crystal  case  theory  remark  result
cyclo[C(CHC)CCCHCHCH]* → CCHCHCHC(C)CHC* on Ru(0001)  -  r2SCAN+rVV10//rev-vdW-DF2  the same calculation in rev-vdW-DF2 missed its lab check  activation barrier relative to the adsorbed reactant 0.96 eV
dissociation of adsorbed CHCO into adsorbed CHC and O on CH3C-precovered Rh(111) (6.0 CH3C per nm²)  slab cell with a surface area of 1.01 nm²  RPBE//rev-vdW-DF2  -  activation barrier relative to the adsorbed reactant 2.64 eV; E_a,rev (from separately adsorbed products) 1.50 eV; ΔE_a,app (covered − clean), with gas-phase reference states 0.90 eV
Me-amd* + SiI3* formation from SiI3N(C(CH3)(NCH3))(CH3)* on (111)-oriented, Ni/Si-terminated NiSi  Me-amd: N,N'-dimethylacetamidinate  r2SCAN+rVV10//rev-vdW-DF2  the same calculation in rev-vdW-DF2 missed its lab check; a lower, chelated state may have been missed; a lower path, on which other bonds change too, may exist; only an estimate, as no saddle converged  activation barrier relative to the adsorbed reactant 0.87 eV
SiH3Cl(ads) → SiH2Cl(ads) + H(ads) on Si-terminated PtSi(011) (axes b < a < c)  -  r2SCAN+rVV10//rev-vdW-DF2  the same calculation in rev-vdW-DF2 missed its lab check  activation barrier relative to the adsorbed reactant 0.29 eV; transition-state energy referenced to the vapour-phase reactant -0.06 eV
surface step cyclo[CH(SiCl2)CHCHCHCH]* → (Cp)* + SiCl2* on the Ru/Si-terminated CsCl-type RuSi(110) surface  -  r2SCAN+rVV10//rev-vdW-DF2  the same calculation in rev-vdW-DF2 missed its lab check  activation barrier relative to the adsorbed reactant 1.05 eV
SiCl2I2* → SiCl2I* + I* step on the Si-terminated RhSi(011) slab (MnP prototype, axes b < a < c)  -  r2SCAN+rVV10//rev-vdW-DF2  the same calculation in rev-vdW-DF2 missed its lab check  activation barrier relative to the adsorbed reactant 0.23 eV; transition-state energy referenced to the vapour-phase reactant -0.66 eV
elementary step *SiH2N(C(CH3)(NCH3))(CH3) → *SiHN(C(CH3)(NCH3))(CH3) + *H over NiSi2(111) (Si-terminated)  -  optB88-vdW//rev-vdW-DF2  the same calculation in rev-vdW-DF2 missed its lab check  activation barrier relative to the adsorbed reactant 0.63 eV
MoNI2* → MoNI* + I* on the Mo/N-terminated β-Mo2N(001) surface  -  RPBE//rev-vdW-DF2  the saddle has no imaginary mode on a rigid slab  activation barrier relative to the adsorbed reactant 0.03 eV
breakdown of Mo(CO)5 already adsorbed on molybdenum (110) into Mo(CO)4* and CO*  -  rev-vdW-DF2  this method missed its lab check; the barrier may be too low, as DFT didn't follow the whole path  activation barrier relative to the adsorbed reactant 0.24 eV
dissociation of surface-bound cyclo[CH(SiH3)CHCHCHCH] into cyclo[CH(SiH2)CHCHCHCH]* and H* on CoSi2(111) terminated by Si  -  rev-vdW-DF2  this method missed its lab check; DFT didn't follow the whole path  activation barrier relative to the adsorbed reactant 0.73 eV; transition-state energy referenced to the vapour-phase reactant -0.06 eV
the reaction cyclo[C(CH2CH3)(SiH)CHCHCHCH]* → cyclo[C(CH2CH3)(Si)CHCHCHCH]* + H* on Ni-terminated δ-Ni2Si(100) (axes b < a < c)  -  rev-vdW-DF2  this method missed its lab check  activation barrier relative to the adsorbed reactant 0.03 eV
dissociation of adsorbed Al(N(CH3)2)2(Cp) into adsorbed Al(N(CH3)2)2 and adsorbed Cp on Al/Ir-terminated IrAl(110)  -  optB88-vdW//rev-vdW-DF2  the same calculation in rev-vdW-DF2 missed its lab check; the barrier may be too low, as DFT didn't follow the whole path  activation barrier relative to the adsorbed reactant 0.44 eV; transition-state energy referenced to the vapour-phase reactant -2.93 eV
CH3C(C)CH* fragmentation step giving CH3CC* + CH* on a CoAl(110) slab with an Al/Co mixed termination  -  rev-vdW-DF2  this method missed its lab check  activation barrier relative to the adsorbed reactant 0.66 eV
the reaction CH3CH2C* → CH3CHC* + H* on Co(0001)  -  optB88-vdW//rev-vdW-DF2  the same calculation in rev-vdW-DF2 missed its lab check  activation barrier relative to the adsorbed reactant 0.67 eV
the reaction Ti(NH2)I4* → TiI4* + NH2* on N/Ti-terminated TiN(100)  -  RPBE//rev-vdW-DF2  -  activation barrier relative to the adsorbed reactant 1.12 eV
the reaction COOH* → CO* + OH* on Ir(111)  -  RPBE//rev-vdW-DF2  -  activation barrier relative to the adsorbed reactant 0.43 eV
dissociation of adsorbed Al(CH3)ClF into Al(CH3)F* and Cl* on Al-terminated RuAl(100)  -  r2SCAN+rVV10//rev-vdW-DF2  the same calculation in rev-vdW-DF2 missed its lab check  activation barrier relative to the adsorbed reactant 0.75 eV; transition-state energy referenced to the vapour-phase reactant -1.79 eV
reaction Hf(N(CH3)2)2* → Hf(N(CH3)2)* + N(CH3)2* on Si-terminated HfSi(210) (axes b < c < a)  -  optB88-vdW//rev-vdW-DF2  the same calculation in rev-vdW-DF2 missed its lab check; the saddle has no imaginary mode on a rigid slab  activation barrier relative to the adsorbed reactant 1.43 eV
formation of Ta(HI)(NH)* from Ta(NH2)I* on the N-terminated (10-11) facet of ε-phase TaN  -  r2SCAN+rVV10//rev-vdW-DF2  the same calculation in rev-vdW-DF2 missed its lab check  activation barrier relative to the adsorbed reactant 2.63 eV
reaction dmap* → CH3N(CH2)CH2CH(CH3)O* + H* on Ni(111)  dmap: 1-dimethylamino-2-propoxide  optB88-vdW//rev-vdW-DF2  the same calculation in rev-vdW-DF2 missed its lab check  activation barrier relative to the adsorbed reactant 0.99 eV
elementary step *(CH3)3CNH2 → *(CH3)3CNH + *H on tetragonal-phase MoSi2(110) with mixed Mo/Si termination  -  optB88-vdW//rev-vdW-DF2  the same calculation in rev-vdW-DF2 missed its lab check  activation barrier relative to the adsorbed reactant 1.42 eV; transition-state energy referenced to the vapour-phase reactant 0.00 eV
splitting of surface-bound SiH4 into surface-bound SiH3 and H on the Co/Si-terminated (100) face of CoSi already carrying 20.5 adsorbed cobalt atoms per square nanometer  slab cell with a surface area of 1.17 nm²  RPBE//rev-vdW-DF2  it may split as it lands; the barrier may be too low, as DFT didn't follow the whole path  activation barrier relative to the adsorbed reactant 0.00 eV
HCO(a) → CH(a) + O(a) on NiAl(110)-Al/Ni  -  rev-vdW-DF2  this method missed its lab check  activation barrier relative to the adsorbed reactant 0.58 eV
COOH(ads) → CO(ads) + OH(ads) on NbSi2(10-12) with Si termination  -  rev-vdW-DF2  this method missed its lab check; the surface itself rearranges  activation barrier relative to the adsorbed reactant 0.86 eV